Calculations on a freestanding sheet of S4Se2Sn3 (C2/m, no. 12) (1-layer slab) with vdW-DF-C09 yield an IP of 6.3 eV.

With DFT (PBE), we obtain for the (110) surface of tetragonal silicon disulfide (7.6 Å thick) an IP of 6.8 eV.

With PBE+D3, we obtain for a freestanding sheet of LiSbSe2 (biaxial strain ε∥ = +1%) an IP of 4.9 eV.

With HSE03, we obtain for a freestanding sheet of ordered W0.5Mo0.5Se1.5Te0.5 (remark: doubtful) an IP of 5.6 eV.

Calculations on the (001) surface of sodium hydride (Fm-3m, no. 225) (7.2 Å thick) with HSE06@PBE yield an IP of 4.9 eV.

With vdW-DF-C09, we obtain for the (010) surface of Bi4ClO4P (C2/m, no. 12) (7.7 Å thick) an IP of 4.5 eV.

With rSCAN, we obtain for the (110) surface of ordered Ga0.5Al0.5N (P4/mmm, no. 123) (10.4 Å thick) an IP of 4.5 eV.

Calculations on the (11-20) surface of Mg3SSe2 (P3m1) (8.3 Å film) with PBE0@PBE yield an IP of 7.3 eV.

Calculations on the (110) surface of chalcopyrite copper indium telluride (8.7 Å thick) with DFT (LDA) yield an IP of 4.9 eV.

Calculations on the (001) surface of rutile hafnia (P4_2/mnm, no. 136) (4.8 Å thick) with revPBE yield an IP of 4.4 eV.

Calculations on the (100) surface of SnGeSi (Imm2) (4.1 Å film, hydrogen-capped) with DFT (r2SCAN) yield an IP of 5.1 eV.

Calculations on a freestanding sheet of ordered GaTe0.5Se0.25S0.25 (Cm, no. 8) (3 monolayers) with HSE06@PBE (remark: doubtful) yield an IP of 5.5 eV.